dissociative attachment process e + AlF3(C2H4) → F⁻ + AlF2(C2H4) in the gas phase by PBE0-D3(BJ)//ωB97X-D3(BJ) (remark: not checked against measurements) -> thermochemical threshold Eth(0 K) 2.70 eV
gas-phase reaction SiI3N(C(CH3)(NCH(CH3)2))(CH(CH3)2) → SiI3N(C(CH3)(NCH(CH3)2))(CHCH3) + CH3 by r2SCAN+rVV10//PBE0-D3(BJ) (remark: not checked against measurements) -> enthalpy of reaction at 298 K 283.8 kJ/mol